NiAs2O6 in P-31m | r2SCAN+U | net magnetic moment: 0.00 μB per atom
VSCl in I-4m2 | r2SCAN | net magnetic moment: 0.67 μB per atom